Calculated properties

Calculations on a Va(La)^{0} center (10-fold site) in tetragonal BiGe5La8 (No. 82) (28-atom cell, from the pure elements) with r2SCAN+SOC yield a defect formation energy of 2.55 eV.
With vdW-DF, we obtain for a Va(Sr)^{0} center in tetragonal Sr2CaLaIr intermetallic (No. 123) (30-atom cell, from the pure elements) (remark: doubtful: it includes the strain energy of another functional's geometry) a defect formation energy of 0.97 eV.
With r2SCAN, we obtain for a neutral In vacancy (next to 1 As and 3 Sb) in InGa2AsSb2 (Pm) (24-atom cell, from the pure elements) (remark: doubtful) a defect formation energy of 2.35 eV.
With r2SCAN+SOC, we obtain for a Nb(Pt)^{0} center (next to 2 Nb and 10 Pt) in monoclinic NbPt7 intermetallic (No. 12) (32-atom cell, Pt-rich) (remark: doubtful: it includes the strain energy of another functional's geometry) a defect formation energy of 1.67 eV.
Calculations on a Va(Cd)^{0} center (site 3 of 3) in monoclinic Cd3S4Te2Zn3 (No. 8) (36-atom cell, from the pure elements) with HSE06 (remark: doubtful: it includes the strain energy of another functional's geometry) yield a defect formation energy of 3.87 eV.
With PBEsol, we obtain for a Va(P)^{0} center (site 5 of 5) in trigonal In6P5Sb (No. 156) (36-atom cell, from the pure elements) a defect formation energy of 1.43 eV.
With SevenNet-0 (machine-learned potential), we obtain for a neutral Pt-on-Ti antisite in TiMo5PtAl (Pmm2) (32-atom cell, from the pure elements) a defect formation energy of 0.99 eV.
Calculations on a Pd(Sc)^{0} center in orthorhombic scandium palladium phosphide (ScPdP) (No. 62) (24-atom cell, from the pure elements) with BEEF-vdW (remark: doubtful: it includes the strain energy of another functional's geometry) yield a defect formation energy of 3.06 eV.
Calculations on a neutral La vacancy (next to 3 Sn and 3 Te) in La6Sn2Te3S (P-1) (36-atom cell, from the pure elements) with HSE06 (remark: doubtful: it includes the strain energy of another functional's geometry) yield a defect formation energy of 3.99 eV.
With r2SCAN, we obtain for a Va(Te)^{0} center (site 1 of 5) in monoclinic Ge5Se2Sn2Te5 (No. 8) (42-atom cell, from the pure elements) a defect formation energy of 2.23 eV.
Calculations on a neutral Zn-on-Rh antisite in ScRhZn4 (F-43m) (24-atom cell, from the pure elements) with r2SCAN+D3(BJ)-ATM yield a defect formation energy of 3.04 eV.
With HSE06, we obtain for a neutral In interstitial in La4InTe3 (I4/mmm) (32-atom cell, from the pure elements) (remark: doubtful: it includes the strain energy of another functional's geometry) a defect formation energy of 2.75 eV.
With PET-OMAD-S (machine-learned potential), we obtain for a neutral W-on-Mo antisite in TaW5Mo2 (Pbam) (32-atom cell, from the pure elements) a defect formation energy of 0.05 eV.
Calculations on a Va(Y)^{0} center (next to 12 Cu, 1 Mg and 3 Y) in monoclinic MgY3Cu8 intermetallic (No. 8) (36-atom cell, from the pure elements) with HSE06 (remark: doubtful: it includes the strain energy of another functional's geometry) yield a defect formation energy of 0.39 eV.
With r2SCAN+D3(BJ)-ATM, we obtain for a Va(N)^{0} center (site 7 of 7) in monoclinic zirconium niobium nitride (Zr3Nb4N7) (No. 8) (42-atom cell, from the pure elements) a defect formation energy of 2.90 eV.
Calculations on a Hf(Co)^{0} center in orthorhombic hafnium cobalt silicide (HfCoSi) (No. 62) (24-atom cell, from the pure elements) with SevenNet-l3i5 (machine-learned potential) yield a defect formation energy of 2.16 eV.